r²SCAN gives the Ti_Mo–P_Mo defect pair in molybdenum (Mo) in Im-3m (4.46 Å pair in a 108-site cell, parent sites 4.46 Å apart, 2 host atoms common to both first shells) a shortest P-Mo distance of 2.72 Å and a displacement of P off the lattice site of 0.00 Å.